Calculated properties

Compound & Symmetry & Method & net spin moment [μB per atom] \\
\hline
cesium bismuth cadmium telluride CsBiCdTe3 & #63 & r2SCAN+rVV10 & 0.00 \\
copper dithiocyanate & #2 & r2SCAN+rVV10 & 0.00 \\
lanthanum platinum antimonide La8Pt17Sb14 & #108 & r²SCAN & 0.00 \\
strontium scandium oxide Sr2Sc2O5 & #46 & r2SCAN+rVV10 & 0.00 \\